First-principles data

BaLaPd2P2 in P-3m1, (11-20) surface, 10.5 Å film by r²SCAN+SOC => work function 3.40 eV